crystal & case & functional & remark & result \\
\hline
gaseous SiF3(SMe) & name: trifluoro(methanethiolato)silane & ωB97M-V//ωB97X-D3(BJ) & - & S 3p contribution to the orbital occupied by the extra electron in the fragmented anion 88 %; Si 3p contribution to the orbital occupied by the extra electron in the fragmented anion 6 %; RMS radius of the excess-electron orbital in the fragmented anion 1.4 angstrom \\
4L-WS$_{2}$ (AbA BcB AbA BaB) & site order: bottom to top, uppercase = anion & optB86b-vdW & not checked against measurements & unit-cell parameter frozen at the single-layer value 3.168 angstrom; binding energy per interface between layers 25.16 meV/Å^2; electrostatic potential difference (vacuum above minus vacuum below) 0.2 mV; out-of-plane polarization P_2D (positive upward) 0.002 pC/m \\
gas-phase ion-pair formation e⁻ + ZnCl(OiPr) → Zn(OiPr)⁺ + Cl⁻ + e⁻ & - & CCSD(T)//ωB97X-D3(BJ) & not checked against measurements & thermochemical threshold at 0 K 9.03 eV \\
wurtzite AlN with Be on 2.08% of the cation sites and O on 2.08% of the anion sites & stress-free, one quasi-random Al47BeN47O cell & PBEsol & - & basal-plane static dielectric constant at fixed strain 8.28; static dielectric tensor component ε$_{33}$ at fixed strain 9.78 \\